Simulation summary

W_Al at the Σ11 (113)[1-10] STGB in L1₂ Al3Sc, GB solute coverage = 0.9 atoms nm⁻² / LAK + Landauer transport (remark: the same calculation in r2SCAN missed its lab check on pure metals' clean boundaries; may not be converged) / specific resistance added to the clean boundary's -0.11 fΩ m² / specific resistance 1.67 fΩ m² / mean electron reflection probability 48.8 % / Landauer conductance per area 0.2922 ×10¹⁵ S/m²
Zn substituting for Al at the Σ3 (111)[1-10] symmetric tilt grain boundary in CsCl-type NiAl, GB solute coverage = 7.04 atoms nm⁻² / PBEsol + Landauer transport (remark: the same calculation in r2SCAN missed its lab check on pure metals' clean boundaries; the solute hardly binds there; the solute's site lies off the boundary plane; may not be converged) / specific resistance added to the clean boundary's 0.187 fΩ m² / specific resistance 0.866 fΩ m² / mean electron reflection probability 48.4 % / Landauer conductance per area 0.5590 ×10¹⁵ S/m²
N at the Σ11 (332) symmetric tilt boundary about [1-10] in fcc Cu, interstitial impurity, 0.83 impurity atoms per nm² / r2SCAN + Landauer transport (remark: this method missed its lab check on pure metals' clean boundaries; may not be converged) / specific resistance added to the clean boundary's 0.096 fΩ m² / specific resistance 0.279 fΩ m² / mean electron reflection probability 23.8 % / Landauer conductance per area 0.8541 ×10¹⁵ S/m²
interstitial N at the Σ5 (310)[001] symmetric tilt grain boundary in θ-CuAl2, GB solute coverage = 1.1 atoms nm⁻² / PBEsol + Landauer transport (remark: the same calculation in r2SCAN missed its lab check on pure metals' clean boundaries; may include another fault beside the boundary; may not be converged) / specific resistance added to the clean boundary's 0.202 fΩ m² / specific resistance 0.650 fΩ m² / mean electron reflection probability 38.3 % / Landauer conductance per area 0.5901 ×10¹⁵ S/m²
Mn at the Σ9 (114)[1-10] symmetric tilt grain boundary in fcc Ir, substituting for Ir, 0.8 solute atoms per nm² / r2SCAN + Landauer transport (remark: this method missed its lab check on pure metals' clean boundaries; a lower structure may exist; what a magnetic solute adds depends strongly on the functional; may not be converged) / specific resistance added to the clean boundary's 0.029 fΩ m² / specific resistance 0.579 fΩ m² / mean electron reflection probability 54.2 % / Landauer conductance per area 0.9360 ×10¹⁵ S/m²
S-doped Σ11(113)[1-10] symmetric tilt grain boundary in bcc Mo, interstitial impurity, 1.01 impurity atoms per nm² / LAK + Landauer transport (remark: the same calculation in r2SCAN missed its lab check on pure metals' clean boundaries; may not be converged) / specific resistance added to the clean boundary's -0.011 fΩ m² / specific resistance 0.899 fΩ m² / mean electron reflection probability 51.4 % / Landauer conductance per area 0.5717 ×10¹⁵ S/m²
Mg replacing Si at a (011) twin boundary in NiSi (MnP-type), GB solute coverage = 3.01 atoms nm⁻² / r2SCAN + Landauer transport (remark: this method missed its lab check on pure metals' clean boundaries; the solute hardly binds there; the solute's site lies off the boundary plane; may not be converged) / specific resistance added to the clean boundary's 0.56 fΩ m² / specific resistance 2.39 fΩ m² / mean electron reflection probability 57.4 % / Landauer conductance per area 0.2397 ×10¹⁵ S/m²
Cl at the symmetric Σ3 (111)[1-10] tilt GB in body-centered cubic W, interstitial impurity, 5.75 impurity atoms per nm² / LAK + Landauer transport (remark: the same calculation in r2SCAN missed its lab check on pure metals' clean boundaries; the functionals differ widely on the added resistance; may not be converged) / specific resistance added to the clean boundary's 0.15 fΩ m² / specific resistance 1.82 fΩ m² / mean electron reflection probability 57.3 % / Landauer conductance per area 0.3147 ×10¹⁵ S/m²
W substituting for Si at the (113) twin boundary in C54 TiSi2, 2.79 solute atoms per nm², with a the shortest axis and c the longest / r2SCAN + Landauer transport (remark: this method missed its lab check on pure metals' clean boundaries; may not be converged) / specific resistance added to the clean boundary's 0.070 fΩ m² / specific resistance 1.74 fΩ m² / mean electron reflection probability 51.1 % / Landauer conductance per area 0.2936 ×10¹⁵ S/m²
RuAl (CsCl prototype) with Ru replaced by P at the Σ5 [001](210) STGB, GB solute coverage = 2.51 atoms nm⁻² / r2SCAN + Landauer transport (remark: this method missed its lab check on pure metals' clean boundaries; the solute changed the boundary's structure; may not be converged) / specific resistance added to the clean boundary's 0.83 fΩ m² / specific resistance 2.64 fΩ m² / mean electron reflection probability 77.9 % / Landauer conductance per area 0.2952 ×10¹⁵ S/m²
Zn at the grain boundary of a Σ3 (112)[1-10] symmetric tilt bicrystal of fcc Rh, substituted for Rh, areal solute concentration 5.65 atoms/nm² / r2SCAN + Landauer transport (remark: this method missed its lab check on pure metals' clean boundaries; may not be converged) / specific resistance added to the clean boundary's 0.172 fΩ m² / specific resistance 0.539 fΩ m² / mean electron reflection probability 55.5 % / Landauer conductance per area 1.029 ×10¹⁵ S/m²
F at the (10-13)[1-210] symmetric tilt grain boundary in hcp Ru, substituting for Ru, 2.25 solute atoms per nm² / r2SCAN + Landauer transport (remark: this method missed its lab check on pure metals' clean boundaries; may not be converged) / specific resistance added to the clean boundary's 0.173 fΩ m² / specific resistance 0.491 fΩ m² / mean electron reflection probability 46.3 % / Landauer conductance per area 0.9430 ×10¹⁵ S/m²
Mg at the Σ11 (332) symmetric tilt boundary about [1-10] in fcc Al, substituted for Al, areal solute concentration 0.89 atoms/nm² / LAK + Landauer transport (remark: the same calculation in r2SCAN missed its lab check on pure metals' clean boundaries; may not be converged) / specific resistance added to the clean boundary's -0.003 fΩ m² / specific resistance 0.378 fΩ m² / mean electron reflection probability 34.0 % / Landauer conductance per area 0.8988 ×10¹⁵ S/m²